DFT results

Crystal & Symmetry & System & Functional & Remark & Result \\
\hline
CoAuP & P4/nmm, #129 & - & HSE06 hybrid DFT & without LO-TO splitting & maximum zone-center phonon frequency (no LO-TO splitting) 390 cm⁻¹ \\
MgCa2O3 & Immm, #71 & at p = 3 GPa & r2SCAN meta-GGA & - & lattice constant a 3.213 angstrom; b lattice parameter 4.638 angstrom; unit-cell parameter c 9.724 angstrom; density ρ 3.494 g/cm3; mean nearest-neighbor separation 2.227 angstrom; minimum first-shell distance around O 2.177 angstrom \\
Be2Li2PAs & P4mm, #99 & - & HSE06 hybrid DFT & - & theoretical direct band gap 2.113 eV \\
Lu2YF3Br6 & C2/m, #12 & - & HSE06+D3(BJ) & - & theoretical E_g 4.84 eV \\
Pt2SrBaGe6 & Amm2, #38 & uniaxially strained by -1.5% along [001] & PET-MAD-S 1.6 (machine-learned potential) & - & lowest optical phonon frequency at Γ (imaginary shown as negative) 65.61 cm⁻¹ \\
VMoS2Se2 & P3m1, #156 & - & rVV10 & - & density of states within about 0.2 eV of the Fermi energy 0.272 states/eV per atom; spin polarization near E_F -56.41 %; Voigt–Reuss–Hill shear modulus 28.65 GPa; modulus of elasticity (Hill average) 72.31 GPa; C11 165.2 GPa; C12 47.68 GPa \\
AlAuTi & F-43m, #216 & - & DFT-LDA & without LO-TO splitting & maximum zone-center phonon frequency (no LO-TO splitting) 286 cm⁻¹ \\
SnTa & Cmmm, #65 & - & GAM & - & theoretical E_g 0.00 eV \\
Al2InPAs2 & Immm, #71 & - & AM05 & - & V/N 18.7 A^3/atom \\
CaAuMgSi2 & I-4m2 & - & DFT-LDA & without LO-TO splitting & maximum zone-center phonon frequency (no LO-TO splitting) 477 cm⁻¹ \\
Y2MgGeO6 & R-3, #148 & - & DFT (PBEsol) & - & bulk elastic modulus 137 GPa \\
K4HCl2Br & P2/m, #10 & - & DFT (PBEsol) & - & lowest optical phonon frequency at Γ (imaginary shown as negative) 49.03 cm⁻¹; average high-frequency dielectric constant 2.542; long-wavelength index of refraction (isotropic average) 1.594 \\
Na2RbFrOBr2 & I4mm, #107 & - & DFT-LDA & doubtful & direction-averaged hole mass m_h (harmonic mean) 1.291 m_0 \\
MgLi2GeSeS3 & P1, #1 & - & DFT (PBEsol) & - & Voigt–Reuss–Hill shear modulus 15.30 GPa; modulus of elasticity (Hill average) 40.62 GPa; ω_max(Γ) of the simulation cell 393.2 cm⁻¹; E_mix (ref. Li2MgGeS4 and Li2MgGeSe4, both I-4) 2.359 meV atom⁻¹; isotropic Poisson ratio (VRH) 0.327; polycrystalline longitudinal elastic wave velocity v_l 4.640 km s⁻¹ \\
GaPtV & F-43m, #216 & - & vdW-DF3-opt1 & - & lowest optical phonon frequency at Γ (imaginary shown as negative) 202.4 cm⁻¹ \\
MoCs2OBr5 & I4mm, #107 & -1.5% isotropic strain within the (001) plane & r2SCAN meta-GGA & - & largest on-site spin moment 0.474 μ_B; strain energy 0.833 meV atom⁻¹; average in-plane stress (tensile positive) -0.267 GPa \\
TaCoO3 & R-3, #148 & lattice fixed to that of CoVO3 & PET-OMat-S (machine-learned potential) & without LO-TO splitting & maximum zone-center phonon frequency (no LO-TO splitting) 680 cm⁻¹ \\
CaLuSeS & R3m & - & DFT (PBEsol) & - & C13 53.71 GPa; C33 121.6 GPa; C44 66.68 GPa; isotropic Poisson ratio (VRH) 0.235; polycrystalline longitudinal elastic wave velocity v_l 4.751 km s⁻¹; polycrystalline transverse sound velocity 2.797 km s⁻¹ \\
Ag2BaS2 & I4/mmm, #139 & - & WC & - & formation energy per atom -0.90 eV/atom \\
Au2NaCl3 & I4/mmm, #139 & - & PET-OMat-S (machine-learned potential) & doubtful: it relaxed to a cell whose proportions differ from the given one's by over 8% & Voigt–Reuss–Hill shear modulus 5.24 GPa; modulus of elasticity (Hill average) 13.91 GPa; C11 4.67 GPa; C12 3.85 GPa; C13 11.46 GPa; C33 144.7 GPa \\
AuK3RbICl2 & Pm, #6 & - & MACE-MPA-0 (machine-learned potential) & - & bulk elastic modulus 15 GPa \\
MnCuYGe2 & I-4m2, #119 & uniaxially strained by +0.75% along [110] & r2SCAN meta-GGA & - & V/N 17.5 A^3/atom \\
K2SeI4 & I4/mmm, #139 & - & r2SCAN meta-GGA & - & lattice constant a 8.161 angstrom; unit-cell parameter c 9.176 angstrom; density ρ 3.612 g/cm3; mean nearest-neighbor separation 3.070 angstrom; minimum first-shell distance around Se 2.823 angstrom; d_max from Se to its first coordination shell 2.823 angstrom \\
Ga4SrO7 & C2/c, #15 & uniaxially strained by +1.6% along [001] & N12-SX & - & theoretical direct band gap 4.640 eV \\
Ga5N2Sb3 & Imm2, #44 & - & DFT (PBEsol) & without LO-TO splitting & maximum zone-center phonon frequency (no LO-TO splitting) 615 cm⁻¹ \\
MgAgCsTe2 & I-4m2, #119 & - & PET-OMat-S+D3(BJ) (machine-learned potential) & - & C44 12.83 GPa; isotropic Poisson ratio (VRH) 0.273; polycrystalline longitudinal elastic wave velocity v_l 2.764 km s⁻¹; polycrystalline transverse sound velocity 1.545 km s⁻¹; Debye temperature from elastic wave velocities 160.8 K \\
Pt2Ru4NbTa & I4/mmm, #139 & - & HSE06 hybrid DFT & - & density of states within about 0.2 eV of the Fermi energy 0.488 states/eV per atom; Voigt–Reuss–Hill shear modulus 191.2 GPa; modulus of elasticity (Hill average) 476.0 GPa; C11 578.1 GPa; C12 126.8 GPa; C13 232.4 GPa \\
Rb2O & P-3m1 & - & HSE06 hybrid DFT & doubtful: it includes the strain energy of another functional's geometry & ΔE relative to Fm-3m 22.30 meV atom⁻¹ \\
SiSn & P63mc & - & GFN1-xTB (tight binding) & without LO-TO splitting & maximum zone-center phonon frequency (no LO-TO splitting) 362 cm⁻¹ \\
Sn3SSe2Te3 & P3m1 & - & rVV10 & - & density of states within about 0.2 eV of the Fermi energy 0.568 states/eV per atom \\
Al2Au2MgBa & P-3m1, #164 & - & PET-MAD-S 1.6 (machine-learned potential) & - & lowest optical phonon frequency at Γ (imaginary shown as negative) 54.88 cm⁻¹ \\
CuLaMgP2 & P3m1, #156 & -2.4% isotropic strain within the (11-20) plane & PBEsol+D3(BJ) & - & V/N 18.8 A^3/atom \\